DFT results

triclinic FeTa₂F₁₂ (space group P1̄) by r2SCAN+U+rVV10 → NN Ta–F separation 1.84 Å, NN Fe–F separation 2.01 Å